Ru_3 cluster on the clean m-HfO2(-111) surface, most stable configuration found, no reaction with the surface by r²SCAN+rVV10 (remark: this method missed its lab check; rests on an intact structure that is metastable against reacting with the surface) → cluster binding energy per atom vs. separated adatoms on the surface (positive = bound) 1.23 eV, energy required to detach a single atom from the cluster onto the bare surface as an isolated adatom 1.88 eV
Cu_5/H:Si(100)-(2×1), each dimer atom singly H-capped, most stable configuration found, no reaction with the surface by DFT-PBEsol (remark: the same calculation in r2SCAN+rVV10 missed its lab check; an atom lies within the surface; includes the cost of raising sunken adatoms to the surface; rests on an intact structure that is metastable against reacting with the surface) → cluster binding energy per atom vs. separated adatoms on the surface (positive = bound) 0.41 eV, energy required to detach a single atom from the cluster onto the bare surface as an isolated adatom 0.51 eV